Computed values

At the ωB97M-V/SMD//B3LYP-D4 level, the first transition state in the aqueous cleavage of the Si-C bond of Si(OH)3-CH2SiH3 (a cluster model of SiC or SiCO) by OH⁻ (1 further explicit water, etchant at 1 mol/L, associative path; at this point: Si-O forms and H transfer) shows a Si-C Wiberg bond order (bond to the leaving group) of 0.74, an intrinsic atomic orbital charge on the central Si of 1.79 e, an intrinsic atomic orbital charge on the leaving C of -1.12 e and a Si-O Wiberg bond order (forming bond) of 0.22.